First-principles data

Calculations on the (100) face of alpha-SiZr (Pnma) (film thickness 13.9 Å) with PBEsol yield an avg. NN distance r<sub>NN</sub> of 2.568 Å, a vertical distance between the film's topmost and bottommost nuclei of 12.32 Å and a shortest interatomic distance d<sub>min</sub> of 2.427 Å.
Calculations on the (110) face of cubic F<sub>2</sub>Sr (film thickness 10.4 Å) with PBE yield an avg. NN distance r<sub>NN</sub> of 2.474 Å, a vertical distance between the film's topmost and bottommost nuclei of 8.232 Å and a shortest interatomic distance d<sub>min</sub> of 2.420 Å.
Calculations on the (0001) surface of Ti3Pb (P63/mmc) (9.5 Å film) with r2SCAN yield an avg. NN distance r<sub>NN</sub> of 2.819 Å, a vertical distance between the film's topmost and bottommost nuclei of 7.916 Å and a shortest interatomic distance d<sub>min</sub> of 2.768 Å.
With PBEsol, we obtain for the (100) surface of Al2Cu (C2/m) (4.0 Å film) an avg. NN distance r<sub>NN</sub> of 2.519 Å, a vertical distance between the film's topmost and bottommost nuclei of 3.542 Å and a shortest interatomic distance d<sub>min</sub> of 2.502 Å.
With PBEsol, we obtain for a slab model of the (110) surface of Al<sub>2</sub>CuIr (approx. thickness 8 Å, Ta instead of the outermost Al) an avg. NN distance r<sub>NN</sub> of 2.558 Å, a height difference Δz between the highest and lowest atoms of 6.707 Å and a distance from a substituted site to the nearest host atom in the film of 2.584 Å.
Calculations on a 2D sheet of NbS<sub>4</sub>W (Cm) (2 layers thick) with r²SCAN+D3(BJ) yield an avg. NN distance r<sub>NN</sub> of 2.417 Å, a height difference Δz between the highest and lowest atoms of 9.185 Å and an avg. interlayer spacing of 6.055 Å.
With PBEsol, we obtain for the (110) face of Si<sub>4</sub>TaTi (F222) (film thickness 4.1 Å) an avg. NN distance r<sub>NN</sub> of 2.502 Å, a vertical distance between the film's topmost and bottommost nuclei of 2.320 Å and a shortest interatomic distance d<sub>min</sub> of 2.462 Å.
With PBE, we obtain for the (100) face of CNa<sub>4</sub>O<sub>6</sub>Zr (C2) (film thickness 4.7 Å) an avg. NN distance r<sub>NN</sub> of 1.831 Å, a vertical distance between the film's topmost and bottommost nuclei of 3.109 Å and a shortest interatomic distance d<sub>min</sub> of 1.287 Å.